DFT results

[r2SCAN+rVV10] (101)-oriented α-cristobalite SiO₂ with a single-silanol surface concentration of 4.9 × 10¹⁴ cm⁻², C atom (in C10H24MoN3; bonded to 3 H and C; one of 6 alike) of the adsorbed product of the step O-H* + Mo(NtBu)2(NMe2)2 → O-Mo(NtBu)2(NMe2)* + HNMe2, areal coverage of 0.61 per square nanometer (remark: the product may have lower forms): bond length d(C-H) = 1.09 Å, d_C-C = 1.53 Å, height above the topmost non-hydrogen atom of the adsorbate-free surface = 1.9 Å